MoNi [P4/mmm], +0.8% equibiaxial strain in (001); MACE-MPA-0 (machine-learned potential); energy relative to the unstrained cell 1.728 meV/atom; mean in-plane stress, positive in tension 2.576 GPa
t-ZrO₂, -3.6% equibiaxial strain in (110); PBE; mean electron effective mass 0.73 electron masses
YSc₂AlN₄ [I4/mmm], uniaxially strained by +3% along [100]; PET-OMat-S (machine-learned potential); volume 12.0 Å³ per atom
MgCdZnSe₃ [P3m1]; PBE+D3 (remark: doubtful); density of states within about 0.2 eV of the Fermi level 0.061 states/eV per atom
PtPdIn₂ [C2/m]; PBEsol (remark: doubtful: it includes the strain energy of another functional's geometry); formation energy -0.33 eV per atom
SnSi₅C₆ [P3m1]; PBEsol; volume 11.3 Å³ per atom
CuAlO₂ [I4̄2d], (001) biaxial strain, ε_∥ = +2.4%, ε_⊥ = 0; PBE (remark: doubtful); density of states within about 0.2 eV of the Fermi level 0.084 states/eV per atom
Ge₂Sb₂SeTe₄ [Cm]; MACE-MPA-0 (machine-learned potential); lowest optical phonon at the zone centre (negative if imaginary) -47.48 cm⁻¹